1. Mg$_4$MnSe$_5$ in Cm: r2SCAN+rVV10 calculated E$_{gap}$ 2.85 eV
2. CaMg$_3$Zn$_8$ in R3m: r2SCAN calculated E$_{gap}$ 0.00 eV
3. Ca$_3$Al$_3$N$_5$ in P$\bar{1}$: HSE06 calculated E$_{gap}$ 3.81 eV
4. C12H6N4O2S2 in P21/c: HSE06 calculated E$_{gap}$ 2.76 eV
5. samarium monoaluminate perovskite: HSE06 (remark: 4f levels left out) calculated E$_{gap}$ 6.19 eV
6. LiMnAlH$_6$ in P2$_1$/c: HSE06 calculated E$_{gap}$ 2.69 eV
7. cesium hexafluoroniobate(V) in R$\bar{3}$: GW (G₀W₀@r2SCAN) calculated E$_{gap}$ 10.01 eV
8. Sr$_3$In$_4$Pb in Cmcm: r2SCAN calculated E$_{gap}$ 0.00 eV